Computed values

formula & space group & case & functional & remark & substitution energy [eV] \\
\hline
zirconium cobalt germanide (Zr$_4$Co$_7$Ge$_6$) & Im$\bar{3}$m & point defect Ni$_\text{Ge}$, 1/12 substitution & PET-OMat-S (machine-learned potential) & - & 1.37 \\
Te & P3$_1$21 & point defect Sn$_\text{Te}$, 1/27 substitution & vdW-DF & doubtful: it includes the strain energy of another functional's geometry & 0.21 \\
Mg-Mo-Pd compound Mg$_2$MoPd$_9$ & P4/mmm & point defect Cd$_\text{Mg}$, 1/8 substitution & DFT (PBEsol) & - & 0.84 \\
calcium gallium germanide (Ca$_5$GaGe$_2$) & I4/mcm & point defect Si$_\text{Ga}$, 1/4 substitution & rMS-RPBEl & doubtful: it includes the strain energy of another functional's geometry & -0.25 \\
beta′-MoO$_3$ & P2$_1$/c & point defect Cd$_\text{Mo}$ (4-fold site), 1/8 substitution & DFT (PBEsol) & - & 11.06 \\
Sr5Pd2In & Fmmm & La substituting for Sr (3-fold site), 1 in 20 & r2SCAN meta-GGA & - & -0.08 \\
Y$_4$PSe$_2$S & P2/m & point defect Cl$_\text{S}$, 1/4 substitution & BEEF-vdW & - & 1.69 \\
Ta-Pd compound TaPd & P4/nmm & point defect Pt$_\text{Pd}$, 1/16 substitution & HSE06 hybrid DFT & - & -0.66 \\
Y-Cu-Ga compound YCu$_3$Ga$_2$ & P6/mmm & point defect Sn$_\text{Ga}$, 1/12 substitution & PET-OMAD-S (machine-learned potential) & - & 0.68 \\
Ti-Mn-Cu compound Ti$_8$MnCu$_3$ & P4/mmm & point defect Pt$_\text{Cu}$ (site 1 of 2), 1/12 substitution & DFT (PBEsol) & - & -1.72 \\
rock-salt TiN & Fm-3m & Y substituting for Ti, 1 in 16 & vdW-DF-cx & doubtful: it includes the strain energy of another functional's geometry & 1.49 \\
Ta-V-W-Mo compound TaVW$_4$Mo$_2$ & P$\bar{4}$m2 & point defect Zr$_\text{Ta}$, 1/4 substitution & DFT-LDA & doubtful: it includes the strain energy of another functional's geometry & 0.57 \\
rock salt ScSe & Fm$\bar{3}$m & point defect C$_\text{Se}$, 1/16 substitution & DFT-LDA & doubtful: it includes the strain energy of another functional's geometry & 1.55 \\
NaP2SbS6 & P21 & As substituting for P (site 1 of 2), 1 in 8 & HSE06 hybrid DFT & - & 0.94 \\
Ta4NiAl & P4/mcc & Ga substituting for Al, 1 in 4 & DFT (PBEsol) & - & -0.47 \\
monoclinic wolframite ScNbO$_4$ & - & point defect Au$_\text{Sc}$, 1/4 substitution & r2SCAN meta-GGA & - & 11.28 \\